gas-phase electron-impact dissociative ionization LuOCl + e⁻ → Cl⁺ + LuO + 2e⁻ / r2SCAN-D4//ωB97X-D3(BJ) (remark: not checked against measurements) / 0 K thermochemical limit for the reaction: 17.53 eV
α-quartz SiO₂, F–vacancy complex (FO–VSi), charge -2, spin 1/2, about C1 symmetry, nucleus: F with 1 Si at 1.57 Å, part of the defect, 2.68 Å from the atom with the most spin / PBEsol on HSE06 geometries (remark: HSE06, which gave the structure, may spread the hole too far) / local spin population from Voronoi analysis: -0.002 electrons
amorphous HfO2 with 6.7 OH per nm², reaction Ru(PhEt)(Et-chd) → Ru(PhEt)* + Et-chd (Ru(PhEt)(Et-chd) = (1-ethyl-1,4-cyclohexadiene)(ethylbenzene)ruthenium), 1.19 nm² cell, gas at 10 Pa / transition-state theory on r2SCAN+rVV10 (remark: this method missed its lab check on sticking probabilities; a higher saddle may lie on the way; a lower path may exist; a structure isn't fully relaxed; crowded by its periodic images; one patch of a glass that a learned potential made; the saddle may be that of another motion; with estimated vibrations) / log₁₀ of the net reaction rate per surface site (s⁻¹) at 150 °C, side reactions ignored: -18.4 / log₁₀ of the net reaction rate per surface site (s⁻¹) at 250 °C, side reactions ignored: -14.9 / log₁₀ of the net reaction rate per surface site (s⁻¹) at 350 °C, side reactions ignored: -12.9 / log₁₀ of the net reaction rate per surface site (s⁻¹) at 450 °C, side reactions ignored: -11.5
polar o-ZrO₂ co-doped on the cation sublattice with Sr (3.12%) and Mo (3.12%), zero pressure, one Zr₃₀SrMoO₆₄ SQS / GGA-PBEsol (remark: not checked against measurements) / a-axis lattice constant: 5.270 Å / b-axis length: 5.064 Å / c lattice parameter: 5.087 Å
β-Si₃N₄(0001) with 6.0 NH₂/nm² and 6.0 NH/nm², band of the umbrella of CH3 bonded to Si (2 modes per cell) at the reacting site after the step N-H* + SiMe3Cl → N-SiMe2Cl* + CH4, 1.5 nm² surface cell / rev-vdW-DF2 (remark: not checked against measurements; the product may have lower forms) / surface-normal component of the infrared intensity per cell: 11 km/mol
amorphous InGaZnO4 of low density (5.53 g/cm³), O atom (bonded to 1 In, 1 Ga and 1 Zn; 3.14 Å from the defect) at an O vacancy (charge +2; the missing O was bonded to 3 In and 1 Ga; nearest metals In at 1.7 Å, Ga at 2.5 Å, In at 2.5 Å, In at 2.6 Å and Zn at 3.0 Å) / r²SCAN (remark: not checked against measurements; a learned potential made the glass; includes a lasting rearrangement of the glass; without the cell's charged background, about 0.2 eV higher per unit of positive charge; with the core hole its sign may differ) / O 1s binding energy shift in the initial-state approximation, relative to the O mean in the pristine film: -0.39 eV / initial-state O 1s core-level shift (CLS) from the same atom's binding energy in the pristine structure: 0.15 eV
one Cd atom on a free-standing 1H-WSe₂ monolayer with a top-bottom Se vacancy pair at the closest possible separation / rev-vdW-DF2 on r2SCAN+rVV10 geometries (remark: the same calculation in r2SCAN+rVV10 missed its lab check) / E_bind at the most favourable binding site, free-atom reference, positive when bound: 0.25 eV / relative energy of the permeation transition state (reference: isolated atom): 2.95 eV / energy at the most stable site relative to an adatom on the pristine sheet: -0.09 eV / transition-state energy for passing through the sheet, relative to an adatom on the pristine sheet: 3.11 eV
Cu2O(100) with 5.6 bridging OH per nm² (a model of copper's native oxide), reaction O-H* + Mo(MeCp)(CO)2(NO) → O-Mo(CO)2(NO)* + MeCpH (Mo(MeCp)(CO)2(NO) = dicarbonyl(methylcyclopentadienyl)(nitrosyl)molybdenum), 1.43 nm² cell / HSE06-D3(BJ)//r2SCAN+rVV10 (remark: not checked against measurements) / energy of the adsorbed products relative to the separated reactants: -0.02 eV / reaction energy between isolated reactants and isolated products: 0.59 eV / ΔE_des (gaseous product): 0.61 eV